Calculated properties

The (100) surface of Mg5ZnO6 (C2/m) (19.0 Å film) was studied in DFT-r2SCAN, where its ionization potential (IP) equals 5.2 eV.
Within optB88-vdW, a ZrNbZn2(010) slab (Amm2, orthorhombic) (d_slab = 7.9 Å) is found to have a workfunction of 3.2 eV.
A nitrogen dopant on an oxygen site (N_O) (site 1 of 2) in ordered Ba0.5Sr0.5ZrO3 (I-42m, tetragonal) (8.33% N doping) was studied in DFT-PBE, where its total spin magnetic moment of the cell equals 1 μ_B and its max. atomic spin moment m_s equals 0.489 μ_B.
Within rev-vdW-DF2, PbZrSeS2 (Pm, monoclinic) is found to have a crystal density of 5.712 g cm⁻³, an average distance from each atom to its closest neighbor of 2.634 Å, an a-axis lattice constant of 6.545 Å, a unit-cell parameter b of 3.782 Å, a c-axis lattice parameter of 10.59 Å and a ∠(a, c) of the conventional cell of 101.8 degrees.
Within DFT (LDA), an ordered Sn0.25Si0.25Ge0.5(11-20) slab (P3m1, trigonal) (hydrogen-terminated film, 8.2 Å thick) is found to have a distance between the slab's top and bottom atomic planes, not counting H of 6.254 Å and a shortest distance between non-H atoms of 2.389 Å.
Within DFT-PBE, RbKBrI (P4/mmm) is found to have a computed width of the largest electronic gap close to E_F of 3.998 eV and a computed energy of the lowest unoccupied state relative to the highest occupied state of 3.998 eV.
A carbon dopant on a nitrogen site (C_N) (next to 6 Ti) in ordered Hf0.2Zr0.4Ti0.4N (R-3m, rhombohedral) (20% C doping) was studied in DFT-PBE, where its electronic density of states near the Fermi level (within about 0.4 eV) equals 0.325 states/eV per atom.
Within MS2, the (100) surface of NbP2 (C2/m) (15.4 Å film) (remark: doubtful: it includes the strain energy of another functional's geometry) is found to have an E_surf of 2.4 J/m2.
Within r2SCAN+rVV10, MgZn5O6 (R3, rhombohedral) is found to have a computed width of the largest electronic gap close to E_F of 1.516 eV and a computed energy of the lowest unoccupied state relative to the highest occupied state of 1.516 eV.
a Li2AgCd(100) slab (F-43m, cubic) (d_slab = 11.4 Å) was studied in rev-vdW-DF2 (remark: doubtful: it includes the strain energy of another functional's geometry), where its E_surf equals 0.8 J/m2.
Ba2TiSnO6 (Fm-3m, cubic) was studied in rigid-ion Morse (force field), where its mixing enthalpy with respect to Pm-3m BaTiO3 and Pm-3m BaSnO3 equals -4.993 meV atom⁻¹.
Within DFT-PBEsol, a lead dopant on an antimony site (Pb_Sb) (5-fold site) in ThSb2 (Cmme, orthorhombic) (biaxial ε_∥ = +1.5% on (110), doping level 1/16) is found to have an a-axis lattice constant of 6.148 Å, a unit-cell parameter b of 6.267 Å, a c-axis lattice parameter of 9.134 Å, a mean dopant–neighbour distance over the 5 closest atoms of 3.274 Å and a per-atom volume change ΔV/V_0 of 0.205 %.